DFT results

Within r2SCAN+rVV10, one HF molecule on pristine freestanding 1L InSe (at the transition state for permeation) (remark: bonds of the sheet break open; the molecule splits and forms again on the way) is found to have a highest harmonic vibrational frequency of the guest (sheet fixed) of 1263 1/cm, a 2nd highest harmonic vibrational frequency of the guest (sheet fixed) of 890 1/cm, a 3rd highest harmonic vibrational frequency of the guest (sheet fixed) of 832 1/cm, a harmonic frequency of the guest's 4th highest mode (frozen sheet) of 463 1/cm, a harmonic frequency of the guest's 5th highest mode (frozen sheet) of 200 1/cm and a ν_imag along the path (sheet atoms frozen) of 109 1/cm.

one B atom on free-standing monolayer H-phase WSe2 with the closest cross-face pair of Se vacancies (in the landing configuration) was studied in r2SCAN+rVV10, where its highest harmonic vibrational frequency of the guest (sheet fixed) equals 740 1/cm, its 2nd highest harmonic vibrational frequency of the guest (sheet fixed) equals 506 1/cm and its 3rd highest harmonic vibrational frequency of the guest (sheet fixed) equals 468 1/cm.